Calculated properties

KNa4H5 (C2/m) | r2SCAN | energy separation between the two highest valence bands 0.04 eV
Na2SnF4 (No. 15) | r2SCAN | energy separation between the two highest valence bands 0.05 eV
Ba4OBr6 (No. 186) | r2SCAN+rVV10 | energy separation between the two highest valence bands 0.00 eV
HoZn3P3 (No. 194) | r2SCAN | energy separation between the two highest valence bands 0.00 eV
K3TaTeSe3 (No. 160) | r2SCAN+rVV10 | energy separation between the two highest valence bands 0.00 eV
Ba2ZnBi2 (No. 72) | r2SCAN+rVV10 | energy separation between the two highest valence bands 0.00 eV
CsLi2TaSe4 (No. 40) | r2SCAN+rVV10 | energy separation between the two highest valence bands 0.40 eV
C8H12Cl4N4S2Zn (No. 2) | r2SCAN+rVV10 | energy separation between the two highest valence bands 0.03 eV